First-principles data

PBEsol ΔSCF on r2SCAN geometries predicts that a P-on-Ge substitution paired with a Ge vacancy in hexagonal GeO2 (charge -3, atom: Ge with 5 O at 1.80 to 1.90 Å and 1 Ge at 2.68 Å, 1.9 Å from the defect) (remark: such values missed their lab check) has a core-level Ge 2p binding-energy shift (relative to the perfect crystal) of -2.08 eV.